polar orthorhombic (Pca21) ZrO$_2$ with Sc on 6.25% of the cation sites and compensating vacancies on 1.56% of the O sites, (111) film at +3% biaxial strain, one quasi-random Zr30Sc2O63 cell, single domain, axis 1 the long one and 3 along the polarization as counted from fluorite by PBEsol (remark: not checked against measurements; the polar phase is strongly distorted) => piezoelectric constant e33 -2.23 C/m², piezoelectric constant e31 -3.47 C/m², piezoelectric constant e32 -3.26 C/m², piezoelectric constant e15 -0.34 C/m², piezoelectric constant e24 1.15 C/m²